Calculated properties

Calculations on CaNS3 (R-3) with r²SCAN+D3(BJ) yield a heat of formation of -0.57 eV atom⁻¹.

Calculations on KRb5Ag2Br4 (C2/m) (-2.25% uniaxial strain along [100]) with HSE06 yield a computed band gap of 2.28 eV.

Calculations on Bi3SbSe2Te4 (Pm) ((010) biaxial strain, ε∥ = +2%, ε⊥ = 0) with evGW0@r²SCAN yield a computed band gap of 0.71 eV.

With TASK, we obtain for Ag3NbSe3Te (R3m) a computed band gap of 1.74 eV.

Calculations on Co2MnTi (P4/mmm) with PBEsol yield an electronic density of states near the Fermi level (within about 0.2 eV) of 0.532 states/eV per atom, an average band velocity magnitude at EF of 2.901 10⁵ m/s, a spin polarization ratio near the Fermi energy of 0.17 %, a largest on-site spin moment of 3.020 Bohr magnetons, a MAE per atom (> 0 for easy axis) of 0.004 meV/atom and a magnetocrystalline anisotropy energy density (positive for an easy axis) of 0.052 MJ/m³.

Calculations on Ti5Ir3Ga2 (P3m1) with r2SCAN yield an electronic density of states near the Fermi level (within about 0.2 eV) of 0.979 states/eV per atom.

With PET-OMat-S (machine-learned potential), we obtain for Mo7Ni (Im-3m) a frequency of the lowest Γ-point optical mode (negative values denote imaginary frequencies) of -35.55 cm⁻¹.

Calculations on C2N2 (Pbca) (at 1 GPa) with rev-vdW-DF2 yield a computed band gap of 4.18 eV.

Calculations on MoN2Nb (P-6m2) with HSE06 yield an electronic density of states near the Fermi level (within about 0.2 eV) of 0.377 states/eV per atom and an average band velocity magnitude at EF of 5.561 10⁵ m/s.

With Stillinger-Weber (force field), we obtain for Hg4STe3 (R3m) a bulk modulus B of 47 GPa.

With LDA, we obtain for SrAg6F8 (R-3) a computed minimum vertical band gap of 0.728 eV.

Calculations on C2H3CuClN (P2_1/m) (using the C2H3AuClN cell parameters) with HSE06+D3(BJ) yield a computed band gap of 4.45 eV.

Calculations on chlorothiazide (C7H6ClN3O4S2) (P1) (ε_biax = +1% in the (001) plane) with DD-r²SCANH yield a computed band gap of 6.22 eV.

With MACE-MPA-0 (machine-learned potential), we obtain for AuCs5O2S (P4/mmm) a V/N of 38.0 Å³/atom.

With PBEsol+D3(BJ), we obtain for C24H15F6O8PSe8 (P-1) a computed band gap of 0.00 eV.

Calculations on VRuCoIn (P4mm) with LDA yield a magnetic moment of 0.23 μB per atom.